Computed values

At the rev-vdW-DF2 level, surface-bound AlH2(CH2CHCH2) on aluminum-terminated NiAl(100) (remark: this method missed its lab check on binding energies; some starts fell apart, so it may be short-lived) shows a harmonic-oscillator adsorption free energy at 10 Pa, 200 °C of -1.84 eV, a harmonic-oscillator adsorption free energy at 10 Pa, 300 °C of -1.54 eV and a harmonic-oscillator adsorption free energy at 10 Pa, 400 °C of -1.24 eV.